r2SCAN meta-GGA run on scheelite-type LiScF4 finished: V/N = 10.3 Å3/atom
r2SCAN meta-GGA run on Rh5Zn2Ga37 (P422, no. 89) finished: mass per unit volume = 7.01 g/cc, formation energy with respect to competing phases = 85 meV atom⁻¹, cohesive energy per atom = 3.21 eV atom⁻¹, DOS(EF) = 0.28 per eV per atom
optB86b-vdW run on TeSe (P3121, no. 152) finished: mass per unit volume = 5.92 g/cc, formation energy with respect to competing phases = 4 meV atom⁻¹
phonons alone in r2SCAN, at 300 K run on Th2CH3 (P-3m1, no. 164) finished: r2SCAN electron mean free path at 300 K = 2.8 nm